PBE+D3(BJ) run on α-quartz SiO2, biaxial ε∥ = -2%, (0001) plane finished: computed E_gap = 5.97 eV; vs experimental value: unstrained SiO2 (α-quartz, P3121): band gap 8.9 eV
revTPSS run on Hf3Ti2MoN6 in Pm, -0.8% biaxial strain in the (010) plane finished: computed E_gap = 0.00 eV
DFT (r2SCAN) run on NaCl-type SrS, [001] axis strained uniaxially by +2% finished: computed E_gap = 2.93 eV; vs experimental value: unstrained SrS (rock salt, Fm-3m): band gap 4.3 eV (indirect)
WC run on monoclinic NbTi3O8 in P2/m, #10, (010) in-plane biaxial strain of +1%, no out-of-plane cell relaxation finished: computed E_gap = 0.00 eV
DFT (PBE) run on monoclinic PbSi5N8 in Pm, #6 finished: computed E_gap = 1.70 eV
DFT (PBE) run on trigonal Ge15Si in P3m1, #156 finished: computed E_gap = 0.00 eV
GFN1-xTB (tight binding) run on hexagonal WS2 in P63/mmc, #194, biaxial ε∥ = -1.2%, (0001) plane finished: computed E_gap = 1.85 eV; vs experimental value: unstrained WS2 (layer-type, P63/mmc): band gap 1.35 eV
HSEsol run on β-CuBr finished: computed E_gap = 2.04 eV; vs experimental value: CuBr (zincblende, F-43m): band gap 3.0 eV (direct, approximate)